{"compound": "(110) Ge5Te6 surface", "space_group": "C2/m", "system": "17.5 Å thick layer", "method": "r²SCAN+rVV10+SOC", "remark": "doubtful: the cells may differ in a second way, such as a distortion that only some of them made, so their differences needn't come from the stated change", "electronic density of states near the Fermi level (within about 0.2 eV) [states/eV per atom]": 0.346}
{"compound": "AuZnZr2", "space_group": "P4/mmm", "method": "MVS", "electronic density of states near the Fermi level (within about 0.2 eV) [states/eV per atom]": 0.916, "average vF [10⁵ m/s]": 3.609}
{"compound": "Cu5Pd6Ta", "system": "(010)-oriented film, approximately 12 Å in thickness, {110}-oriented in the parent tetragonal frame, silver in place of the outermost copper", "method": "HISS", "electronic density of states near the Fermi level (within about 0.2 eV) [states/eV per atom]": 0.231}
{"compound": "Ta3NbN4", "space_group": "Imm2", "method": "r2SCAN", "electronic density of states near the Fermi level (within about 0.2 eV) [states/eV per atom]": 0.032}
{"compound": "AuInSb", "space_group": "P3m1", "method": "PBEsol", "electronic density of states near the Fermi level (within about 0.2 eV) [states/eV per atom]": 0.519, "average vF [10⁵ m/s]": 9.976}
{"compound": "CoRh2Se6", "system": "(100)-oriented film, roughly 9 angstroms thick, using the ordered phase's crystallographic axes, outermost selenium atoms replaced by tellurium", "method": "HSEsol+SOC", "remark": "doubtful: the average over energy may be far from the value at the Fermi level itself, and can even change the other way", "electronic density of states near the Fermi level (within about 0.2 eV) [states/eV per atom]": 0.570}
{"compound": "(10-10) NiAs-type nickel polonide surface", "system": "14.4 Å thick layer", "method": "PBEsol", "electronic density of states near the Fermi level (within about 0.2 eV) [states/eV per atom]": 0.666}
{"compound": "(100) C3Si2Ta surface", "space_group": "I-4m2", "system": "7.9 Å thick layer", "method": "MS1", "electronic density of states near the Fermi level (within about 0.2 eV) [states/eV per atom]": 0.420}
{"compound": "(100) AlCu2Zr5 surface", "space_group": "I4/mmm", "system": "10.7 Å thick layer", "method": "r2SCAN", "electronic density of states near the Fermi level (within about 0.2 eV) [states/eV per atom]": 0.992}
{"compound": "HfMg2Zn3", "system": "(101)-oriented film, slab thickness ca. 12 Å, Miller indices {310} in the underlying cubic lattice, Ca substitution at the outermost Mg positions", "method": "r2SCAN", "electronic density of states near the Fermi level (within about 0.2 eV) [states/eV per atom]": 0.511}
{"compound": "Ag4Zn5Al", "space_group": "P4/mmm", "system": "(110) surface, 5.9 Å film", "method": "HSE06", "remark": "doubtful", "electronic density of states near the Fermi level (within about 0.2 eV) [states/eV per atom]": 0.290}
{"compound": "HfRh3Zr2", "system": "(001)-oriented film, roughly 15 angstroms thick, using the ordered phase's crystallographic axes, outermost rhodium atoms replaced by cobalt", "method": "HISS", "electronic density of states near the Fermi level (within about 0.2 eV) [states/eV per atom]": 0.355}
{"compound": "(110) N2VZr2 surface", "space_group": "C2/m", "system": "16.4 Å thick layer", "method": "LDA", "electronic density of states near the Fermi level (within about 0.2 eV) [states/eV per atom]": 0.530}
{"compound": "Mg3Si2", "system": "(100)-oriented film, thickness ≈ 8 Å", "method": "TM", "electronic density of states near the Fermi level (within about 0.2 eV) [states/eV per atom]": 0.276}
{"compound": "(010) LaMg2Pd surface", "space_group": "Cmcm", "system": "10.4 Å thick layer", "method": "optB88-vdW", "electronic density of states near the Fermi level (within about 0.2 eV) [states/eV per atom]": 0.759}
{"compound": "Mn2Ga2Sn", "space_group": "P-3m1", "method": "PBEsol", "electronic density of states near the Fermi level (within about 0.2 eV) [states/eV per atom]": 0.547, "spin polarisation in the vicinity of the Fermi level [%]": 2.86, "maximum spin magnetic moment on a single atom [Bohr magnetons]": 2.196}
{"compound": "In2ScZn", "system": "(001)-oriented film, approximately 7 Å in thickness, {0001}-oriented in the parent hexagonal frame, gallium in place of the outermost indium", "method": "r2SCAN", "electronic density of states near the Fermi level (within about 0.2 eV) [states/eV per atom]": 0.572}
{"compound": "VAu3", "space_group": "P63/mmc", "method": "MS-PBEl", "remark": "not the ground state", "electronic density of states near the Fermi level (within about 0.2 eV) [states/eV per atom]": 1.144, "spin polarisation in the vicinity of the Fermi level [%]": 55.37, "maximum spin magnetic moment on a single atom [Bohr magnetons]": 2.364}
{"compound": "(101) AuIn2Sc3 surface", "space_group": "P4/mmm", "system": "12.7 Å thick layer", "method": "r²SCAN+SOC", "electronic density of states near the Fermi level (within about 0.2 eV) [states/eV per atom]": 0.632}
{"compound": "Sr2Ni3", "space_group": "P-3m1", "system": "(10-10) surface, 7.0 Å film", "method": "r²SCAN+rVV10", "electronic density of states near the Fermi level (within about 0.2 eV) [states/eV per atom]": 0.759, "spin polarisation in the vicinity of the Fermi level [%]": -39.63, "maximum spin magnetic moment on a single atom [Bohr magnetons]": 0.671}
{"compound": "Au2Cu", "system": "(001) film, about 11 Å thick, with Ag for the outermost Au", "method": "OFR2", "remark": "doubtful", "electronic density of states near the Fermi level (within about 0.2 eV) [states/eV per atom]": 0.285}
{"compound": "(110) HfMoNiTi surface", "space_group": "P4mm", "system": "11.2 Å thick layer", "method": "HSE06", "electronic density of states near the Fermi level (within about 0.2 eV) [states/eV per atom]": 0.702}
{"compound": "NdNi2P2", "space_group": "I4/mmm", "method": "r2SCAN", "electronic density of states near the Fermi level (within about 0.2 eV) [states/eV per atom]": 0.395, "spin polarisation in the vicinity of the Fermi level [%]": 9.61, "maximum spin magnetic moment on a single atom [Bohr magnetons]": 3.088}
{"compound": "Fe2PtNi4", "space_group": "Cm", "system": "(010) surface, 3.9 Å film", "method": "PBEsol", "electronic density of states near the Fermi level (within about 0.2 eV) [states/eV per atom]": 1.128, "spin polarisation in the vicinity of the Fermi level [%]": -63.95, "maximum spin magnetic moment on a single atom [Bohr magnetons]": 3.032}
{"compound": "NbPdZn2", "space_group": "P4/mmm", "system": "(110) surface, 4.1 Å film", "method": "PBEsol", "remark": "doubtful", "electronic density of states near the Fermi level (within about 0.2 eV) [states/eV per atom]": 0.681}
{"compound": "(10-10) AsOsZr surface", "space_group": "P-62m", "system": "22.7 Å thick layer", "method": "HSE06", "electronic density of states near the Fermi level (within about 0.2 eV) [states/eV per atom]": 0.373}
{"compound": "MoRuNi", "system": "(010) film, about 8 Å thick (on the ordered crystal's own axes)", "method": "LDA", "electronic density of states near the Fermi level (within about 0.2 eV) [states/eV per atom]": 1.134}
{"compound": "NbIr3", "space_group": "Pm-3m", "system": "(311) surface, 3.5 Å film", "method": "BLYP", "electronic density of states near the Fermi level (within about 0.2 eV) [states/eV per atom]": 1.429}
{"compound": "(010) RhY6Zn5 surface", "space_group": "Cmmm", "system": "7.4 Å thick layer", "method": "HISS", "electronic density of states near the Fermi level (within about 0.2 eV) [states/eV per atom]": 0.653}
{"compound": "MgIn6Sn2", "space_group": "P-3m1", "method": "optB88-vdW", "remark": "doubtful", "electronic density of states near the Fermi level (within about 0.2 eV) [states/eV per atom]": 0.404}
{"compound": "Co2La3Ni4", "space_group": "C2/m", "method": "r²SCAN+rVV10", "electronic density of states near the Fermi level (within about 0.2 eV) [states/eV per atom]": 0.798}
{"compound": "ZrTiGeSi3", "space_group": "C2", "system": "(100) surface, 6.5 Å film", "method": "LDA", "electronic density of states near the Fermi level (within about 0.2 eV) [states/eV per atom]": 0.610}